Task: estimate the r2SCAN+U+rVV10 result for a (0001)-oriented surface of TlFe(CO3)(SeO3) [P31c] (remark: may be polar).
Answer: surface energy 0.4 J/m2